First-principles data

Calculations on the decomposition SiF3CH3* → CH3* + SiF3* on Si/Ti-terminated C54-structured TiSi2(131) (axes a < b < c) with r2SCAN+rVV10//rev-vdW-DF2 (remark: not checked against measurements) yield an energy of reaction with all species adsorbed separately of -0.43 eV.
Calculations on an O atom (of a hydroxyl; neighbours In at 2.01 Å (which has 5 O), In at 2.16 Å (6 O), In at 2.49 Å (5 O); H at 1.043 Å; 1.04 Å from the defect) at interstitial H (charge +1; as a hydroxyl; nearest metals In at 2.5 Å, In at 2.6 Å, In at 2.6 Å, In at 2.7 Å and In at 3.2 Å) in amorphous In-Ga-Zn oxide (In:Ga:Zn = 10:1:1) (1 eV broadening, energy scale calibrated to ZnO's measured peak) with LAK with a full core hole on r2SCAN geometries (remark: not checked against measurements; a learned potential made the glass) yield a maximum cross-section σ_max of the 1st of 2 O K-edge absorption peaks of 0.55 Mb and a peak absorption cross section at the oxygen K edge (2nd peak out of 2) of 1.21 Mb.
With r2SCAN-D4/SMD//B3LYP-D4 with no outer waters, we obtain for the aqueous equilibrium [In(H3SiO4)(H2O)5]²⁺ + H3SiO4⁻ ⇌ [In(H3SiO4)2(H2O)5]⁺ (ligand, in any protonation state: silicate) (remark: the same calculation in ωB97M-V/SMD missed its lab check; the method's mean absolute error on like measurements is 10.1 log units) a decadic logarithm of the complexation constant at 25 °C of 11.6.
Calculations on extra O atom at an interstitial site near the amorphous HfO2/amorphous InGa3Zn2O8 interface (3.1 Å into the amorphous HfO2 from interface 1, bonded to 1 Hf + 2 O at charge +2, bonded to 4 Hf at charge -2) with HSE06 hybrid DFT (remark: one site in one model; a metastable level; includes a wider rearrangement of the stack; the defect moves or rebonds away from this site; not converged with the cell's size; its depth differs with its charge; this method missed its lab check; includes rebonding) yield a 1D configuration coordinate offset ΔQ, charge states 0/-1 of 26.8 amu^½ Å.
With binary-encounter-Bethe (BEB) theory on G0W0 levels//ωB97X-D3(BJ), we obtain for gaseous TaCl2(NMe2) (name: dichloro(dimethylamido)tantalum) (remark: not checked against measurements; a ground state's spin is unsure; spin-contaminated) a total cross section for ionization by electron impact at 50 eV of 20.3 Å², a total cross section for ionization by electron impact at 70 eV of 21.0 Å², a total cross section for ionization by electron impact at 100 eV of 20.1 Å², a total cross section for ionization by electron impact at 200 eV of 15.6 Å², a total cross section for ionization by electron impact at 500 eV of 8.98 Å² and a total cross section for ionization by electron impact at 1000 eV of 5.40 Å².
With r2SCAN+rVV10, we obtain for the etch step (*N)2(*NH)SiF + CF4(g) → (*N)2SiF2 + *NH(CF3) (CF4 breaking the Si-N back bond (to *NH)) on β-Si3N4(0001) with 6.0 F and 6.0 NH per nm² (1.50 nm² cell) a change in zero-point energy upon adsorption, before reaction of 0.01 eV and a ΔE_ZPE for forming the product from the separated reactants of 0.05 eV.
Calculations on Cu(iPr-amd) + Cl → Cu(CH3CH(CH3)NC(CH2)NCH(CH3)CH3) + HCl (gas-phase abstraction) (iPr-amd: N,N'-diisopropylacetamidinate) with transition-state theory with Eckart tunneling on ωB97M-V//ωB97X-D3(BJ) (remark: not checked against measurements; a lower saddle may exist; the pair may be trapped as a complex) yield a base-10 logarithm of the high-pressure-limit probability of reaction per collision at 100 °C of -0.9, a base-10 logarithm of the high-pressure-limit probability of reaction per collision at 200 °C of -1.2, a base-10 logarithm of the high-pressure-limit probability of reaction per collision at 300 °C of -1.4 and a base-10 logarithm of the high-pressure-limit probability of reaction per collision at 400 °C of -1.6.
With r2SCAN+rVV10, we obtain for the reaction Si-H* + B(OiPr)3 → Si-B(OiPr)2* + iPrOH (ligand exchange on a hydrogen-ended surface) on H-terminated Si(100)-(2×1) with one H per dimer atom (1.18 nm² cell) a newly formed B–Si bond distance in the final state of 2.06 angstrom.
With r2SCAN meta-GGA, we obtain for Ge on Ni's site in Ni3Si (Pm-3m) a Bader charge on Ge of 0.13 e, a local magnetic moment on Ge of 0 μ_B, a V_rel of 4.4 Å3, a closest Ge-Ni contact of 2.41 angstrom and a closest Ge-Si contact of 2.63 angstrom.
Calculations on outward hopping of Cl atoms at the NiAl(110) surface with Al/Ni termination (1.4 Cl atoms/nm², from its most stable site 2.15 to 4.3 Å deep to that on the surface) with r2SCAN+rVV10 on rescaled rev-vdW-DF2 geometries (remark: not checked against measurements; the saddle leads to a state with a displaced host atom; not the effective barrier, as the route passes a lower minimum that would trap the atom) yield a transition-state energy relative to the initial state, excluding zero-point energy of 0.14 eV.
Calculations on the protolysis reaction RuF5(g) + (CH3)3CNH2(g) → Ru((CH3)3CNH)F4(g) + HF(g) with PW6B95-D3(BJ)//ωB97X-D3(BJ) (remark: the same calculation in ωB97M-V missed its lab check on transition metals' reaction enthalpies) yield a ΔH_rxn at 298 K of -142.8 kJ/mol.
Calculations on F incorporated on the O sublattice complexed with Si incorporated on the Hf sublattice in baddeleyite-type HfO2 (charge 0, spin 1/2, on the O site with 3 Hf at a mean 2.08 Å, about C1 symmetry, nucleus: F with 2 Hf at 2.07 to 2.19 Å, part of the defect, 2.54 Å from the atom with the most spin) with HSE06 hybrid DFT (remark: in a test radical the isotropic part was over 25% off the all-electron value) yield a principal fluorine-19 hyperfine coupling closest to zero of 304 MHz, a ¹⁹F principal hyperfine coupling constant (intermediate in magnitude) of 305 MHz, a largest-magnitude principal value of the ¹⁹F hyperfine tensor of 411 MHz and a core-electron contribution A1c to the ¹⁹F Fermi contact term of -17.1 MHz.